Calculated properties

crystal	space group	system	functional	remark	result
TiRuTaVO8	No. 44	-	MACE-MPA-0 (machine-learned potential)	-	Voigt–Reuss–Hill shear modulus 71.87 GPa; VRH-averaged elastic modulus E 190.7 GPa; maximum zone-centre phonon frequency ω_max of the modelled cell 746.7 cm-1; Poisson's ratio ν_H in the Hill approximation 0.326; polycrystalline longitudinal sound velocity 6.670 km/s; speed of sound (shear waves, polycrystal) 3.387 km/s
Ru2RhCo3Al6	Pm	neutral Co vacancy (site 2 of 3), 36-atom cell, from the pure elements	GGA-PBEsol	-	defect formation energy 1.47 eV
TiSnSb	Fddd	(010) surface, 12.1 Å film	HSE06 hybrid DFT	doubtful: it includes the strain energy of another functional's geometry	surface formation energy 1.03 J/m^2
Zr3GeO8	No. 121	Co-on-Ge substitution (CoGe), 1 in every 4 substituted	r²SCAN+rVV10	-	ΔE_sub 3.71 eV
MgPt4PdSb	P4/mmm	neutral Sb-on-Pd antisite, 28-atom cell, from the pure elements	HSE06 hybrid DFT	doubtful: it includes the strain energy of another functional's geometry	defect formation energy 0.32 eV
MgCu2Zn4	No. 166	-	HISS	-	D(E) averaged from about 0.2 eV below to about 0.2 eV above E_F 0.154 states/eV per atom
Sb4Se3	R-3m	neutral Sb interstitial, 28-atom cell, Sb-rich	rev-vdW-DF2	-	defect formation energy 2.40 eV
ordered Cd0.4Zn0.6S(100) surface	No. 5	slab thickness = 17.6 Å	HSE06 hybrid DFT	-	mean nearest-neighbour (NN) spacing 2.348 Å; slab thickness between the outermost nuclei 17.13 Å; minimum nearest-neighbour distance 2.156 Å
Sr2GdRuO6	P21/c	neutral Gd-on-Ru antisite, 40-atom cell	r2SCAN meta-GGA	not the ground state	cell spin magnetic moment 42 μB; maximum atom-resolved spin moment 6.741 μB
Zr3Sb4	No. 139	-	HSE06 hybrid DFT	-	D(E) averaged from about 0.4 eV below to about 0.4 eV above E_F 0.399 states/eV per atom
Pb3Sn3SeTe5(110) surface	No. 10	slab thickness = 11.6 Å	DFT-LDA	doubtful: it includes the strain energy of another functional's geometry	surface formation energy 0.48 J/m^2
NaFeS2O8	No. 12	Mn-on-Fe substitution (MnFe), 1 in every 4 substituted	HSE06 hybrid DFT	not the ground state	ΔE_sub -0.10 eV
ScAu4	No. 12	neutral Sc-site vacancy (VSc), 30-site supercell, μ_Sc at the Sc-rich limit	r2SCAN meta-GGA	-	defect formation energy 3.67 eV
LaC8	No. 191	-	r²SCAN+SOC	-	D(E) averaged from about 0.2 eV below to about 0.2 eV above E_F 0.187 states/eV per atom
Cr6Rh5Pt(001) surface	No. 71	slab thickness = 11.2 Å	GGA-PBEsol	doubtful	calculated E_g 0.00 eV
ScZn3InO6	No. 160	Zr-on-In substitution (ZrIn), 1 in every 4 substituted	r2SCAN meta-GGA	-	a-axis lattice constant 3.369 Å; lattice constant c 41.87 Å; doped-site bond distance d_avg, averaged over the 6 nearest neighbours 2.139 Å; change in average atomic volume 0.665 %